DFT results

## pyrite-type lead dioxide
PBEsol results
polycrystalline longitudinal sound velocity: 4.747 km s⁻¹
transverse wave speed cT in a polycrystalline solid: 2.415 km s⁻¹
Debye temperature from elastic constants: 343.1 K

## Ba-Pd-Zn compound BaPdZn3 (space group Pm-3m)
MACE-MPA-0 (machine-learned potential) results
polycrystalline longitudinal sound velocity: 3.652 km s⁻¹
transverse wave speed cT in a polycrystalline solid: 1.944 km s⁻¹
Debye temperature from elastic constants: 222.3 K

## Mo-Au compound MoAu5 (space group Cmmm)
r2SCAN results
remark: not the ground state
polycrystalline longitudinal sound velocity: 3.290 km s⁻¹
transverse wave speed cT in a polycrystalline solid: 1.286 km s⁻¹
Debye temperature from elastic constants: 166.9 K

## Ta-Zn-Al compound TaZnAl2 (space group I-4m2)
HSE12s results
polycrystalline longitudinal sound velocity: 5.678 km s⁻¹
transverse wave speed cT in a polycrystalline solid: 3.402 km s⁻¹
Debye temperature from elastic constants: 447.9 K

## Lu-Ru compound LuRu (space group Pm-3m), on the lattice of ScRu
PET-OMat-S (machine-learned potential) results
polycrystalline longitudinal sound velocity: 4.534 km s⁻¹
transverse wave speed cT in a polycrystalline solid: 2.203 km s⁻¹
Debye temperature from elastic constants: 289.1 K

## Co-Pd compound CoPd7 (space group Fm-3m), on the lattice of CoFe7
SevenNet-0 (machine-learned potential) results
polycrystalline longitudinal sound velocity: 5.256 km s⁻¹
transverse wave speed cT in a polycrystalline solid: 2.048 km s⁻¹
Debye temperature from elastic constants: 305.4 K

## Dy-Cu-Pb compound DyCu2Pb (space group Fm-3m)
MACE-MPA-0 (machine-learned potential) results
polycrystalline longitudinal sound velocity: 3.054 km s⁻¹
transverse wave speed cT in a polycrystalline solid: 1.440 km s⁻¹
Debye temperature from elastic constants: 179.2 K

## Nb-Mo-Ni compound Nb2MoNi (space group Fm-3m), on the lattice of Nb2MoRu
PET-OMat-S (machine-learned potential) results
polycrystalline longitudinal sound velocity: 5.052 km s⁻¹
transverse wave speed cT in a polycrystalline solid: 2.277 km s⁻¹
Debye temperature from elastic constants: 300.7 K

## AuBiAs (space group P213)
PET-OMAD-S (machine-learned potential) results
polycrystalline longitudinal sound velocity: 3.158 km s⁻¹
transverse wave speed cT in a polycrystalline solid: 1.397 km s⁻¹
Debye temperature from elastic constants: 163.8 K

## Ba3SnO5 (space group P-43m)
r2SCAN results
remark: doubtful: the cell is unstable against strain in DFT
polycrystalline longitudinal sound velocity: 4.011 km s⁻¹
transverse wave speed cT in a polycrystalline solid: 1.512 km s⁻¹
Debye temperature from elastic constants: 186.2 K

## lithium titanium iridium silicide LiTiIrSi (space group F-43m)
MACE-MPA-0 (machine-learned potential) results
polycrystalline longitudinal sound velocity: 6.175 km s⁻¹
transverse wave speed cT in a polycrystalline solid: 3.203 km s⁻¹
Debye temperature from elastic constants: 447.5 K

## lithium cobalt carbide LiCo3C (space group Pm-3m)
SevenNet-l3i5 (machine-learned potential) results
polycrystalline longitudinal sound velocity: 6.321 km s⁻¹
transverse wave speed cT in a polycrystalline solid: 3.157 km s⁻¹
Debye temperature from elastic constants: 483.5 K

## Fe-Ru-Ga compound FeRu2Ga (space group Fm-3m), at 6 GPa
SevenNet-0 (machine-learned potential) results
polycrystalline longitudinal sound velocity: 4.927 km s⁻¹
transverse wave speed cT in a polycrystalline solid: 1.271 km s⁻¹
Debye temperature from elastic constants: 183.2 K

## ZnPo (space group F-43m)
r2SCAN results
polycrystalline longitudinal sound velocity: 3.087 km s⁻¹
transverse wave speed cT in a polycrystalline solid: 1.657 km s⁻¹
Debye temperature from elastic constants: 174.2 K

## CuSn2 (space group Fm-3m)
PBEsol results
polycrystalline longitudinal sound velocity: 3.432 km s⁻¹
transverse wave speed cT in a polycrystalline solid: 1.276 km s⁻¹
Debye temperature from elastic constants: 154.5 K

## ScIrCoGe (space group F-43m), on the lattice of ScIrCoSn
PET-OMat-S (machine-learned potential) results
polycrystalline longitudinal sound velocity: 4.103 km s⁻¹
transverse wave speed cT in a polycrystalline solid: 1.755 km s⁻¹
Debye temperature from elastic constants: 233.3 K

## lithium samarium sulfide LiSmS2 (space group R-3m)
PBEsol results
polycrystalline longitudinal sound velocity: 4.177 km s⁻¹
transverse wave speed cT in a polycrystalline solid: 2.333 km s⁻¹
Debye temperature from elastic constants: 283.1 K

## Pd-Pb compound Pd7Pb (space group Fm-3m), on the lattice of Ag7Pb
PET-OMat-S (machine-learned potential) results
polycrystalline longitudinal sound velocity: 2.644 km s⁻¹
transverse wave speed cT in a polycrystalline solid: 1.180 km s⁻¹
Debye temperature from elastic constants: 148.0 K

## Mg2GdPd (space group I4/mmm)
r2SCAN results
polycrystalline longitudinal sound velocity: 3.482 km s⁻¹
transverse wave speed cT in a polycrystalline solid: 1.322 km s⁻¹
Debye temperature from elastic constants: 162.8 K

## indium cobalt antimonide InCoSb (space group F-43m)
SevenNet-0 (machine-learned potential) results
polycrystalline longitudinal sound velocity: 4.055 km s⁻¹
transverse wave speed cT in a polycrystalline solid: 1.669 km s⁻¹
Debye temperature from elastic constants: 207.1 K

## CrHO3Sr2 (space group Immm)
r2SCAN results
remark: not the ground state
polycrystalline longitudinal sound velocity: 6.561 km s⁻¹
transverse wave speed cT in a polycrystalline solid: 3.850 km s⁻¹
Debye temperature from elastic constants: 543.6 K

## lanthanum lead boride La3PbB (space group Pm-3m)
PET-OMat-S (machine-learned potential) results
polycrystalline longitudinal sound velocity: 3.474 km s⁻¹
transverse wave speed cT in a polycrystalline solid: 1.999 km s⁻¹
Debye temperature from elastic constants: 211.2 K

## distrontium iridium tetroxide (space group P2/m)
r2SCAN results
polycrystalline longitudinal sound velocity: 4.916 km s⁻¹
transverse wave speed cT in a polycrystalline solid: 2.696 km s⁻¹
Debye temperature from elastic constants: 349.2 K

## MoCo5 (space group Cmmm)
r2SCAN results
polycrystalline longitudinal sound velocity: 6.020 km s⁻¹
transverse wave speed cT in a polycrystalline solid: 3.281 km s⁻¹
Debye temperature from elastic constants: 484.9 K

## LiLuRhSb (space group F-43m)
SevenNet-0 (machine-learned potential) results
polycrystalline longitudinal sound velocity: 3.871 km s⁻¹
transverse wave speed cT in a polycrystalline solid: 1.485 km s⁻¹
Debye temperature from elastic constants: 191.9 K

## Sr-Pt-Ga compound SrPtGa (space group P2_13)
MACE-MPA-0 (machine-learned potential) results
polycrystalline longitudinal sound velocity: 3.160 km s⁻¹
transverse wave speed cT in a polycrystalline solid: 1.456 km s⁻¹
Debye temperature from elastic constants: 165.5 K

## Rh-Au compound Rh3Au (space group Pm-3m)
MACE-MPA-0 (machine-learned potential) results
polycrystalline longitudinal sound velocity: 4.826 km s⁻¹
transverse wave speed cT in a polycrystalline solid: 2.533 km s⁻¹
Debye temperature from elastic constants: 342.0 K

## Sc-Al compound Sc3Al (space group Pm-3m), on the lattice of Sc3Sn
SevenNet-0 (machine-learned potential) results
polycrystalline longitudinal sound velocity: 4.887 km s⁻¹
transverse wave speed cT in a polycrystalline solid: 2.225 km s⁻¹
Debye temperature from elastic constants: 262.4 K

## AlB2-type chromium diboride
r2SCAN results
polycrystalline longitudinal sound velocity: 9.878 km s⁻¹
transverse wave speed cT in a polycrystalline solid: 6.148 km s⁻¹
Debye temperature from elastic constants: 1015 K
experimental value: Debye temperature 726 K

## Mn5Ga (space group Cmmm)
PBEsol results
polycrystalline longitudinal sound velocity: 6.473 km s⁻¹
transverse wave speed cT in a polycrystalline solid: 3.429 km s⁻¹
Debye temperature from elastic constants: 511.3 K

## Mn2Mo (space group C2/m)
PBEsol results
polycrystalline longitudinal sound velocity: 6.121 km s⁻¹
transverse wave speed cT in a polycrystalline solid: 2.778 km s⁻¹
Debye temperature from elastic constants: 403.5 K

## Eu-Zn compound EuZn (space group Pnma)
r2SCAN results
remark: doubtful: it relaxed to a cell whose proportions differ from the given one's by over 8%
polycrystalline longitudinal sound velocity: 2.740 km s⁻¹
transverse wave speed cT in a polycrystalline solid: 1.382 km s⁻¹
Debye temperature from elastic constants: 152.5 K